compound & space group & case & theory & remark & result \\
\hline
monoclinic Sr2RuFeO6 & C2/m, no. 12 & uniaxial strain ∥ [100]: -0.5% & HSE06 & - & max. atomic spin moment m_s 4.140 μB; strain energy per atom 0.233 meV atom⁻¹; applied uniaxial stress (σ > 0 for tension) -1.248 GPa \\
monoclinic FeAg2ZnO4 & P2/m, no. 10 & parallel spins & BEEF-vdW & - & max. atomic spin moment m_s 1.757 μB \\
monoclinic GdS2 (gadolinium disulfide) & P2_1/c, no. 14 & - & PBEsol & - & max. atomic spin moment m_s 6.770 μB \\
cubic Mn2CoZn & F-43m, no. 216 & - & LDA & not the ground state; doubtful & max. atomic spin moment m_s 2.133 μB \\
cubic MnAg2Sn & Fm-3m, no. 225 & in the unit cell of MnPd2Sn & PBEsol & - & max. atomic spin moment m_s 3.673 μB \\
trigonal SnZrVS6 & P3m1, no. 156 & - & PBEsol & - & max. atomic spin moment m_s 1.440 μB \\
trigonal NiTe2O6F2 & P-3, no. 147 & - & N12 & - & max. atomic spin moment m_s 1.444 μB \\
cubic SrCu3Ge4O12 & Im-3, no. 204 & under biaxial strain of +2% in the (001) plane & PBEsol & - & max. atomic spin moment m_s 0.611 μB; strain energy per atom 9.603 meV atom⁻¹; direction-averaged in-plane stress σ_ip (positive for tension) 8.188 GPa \\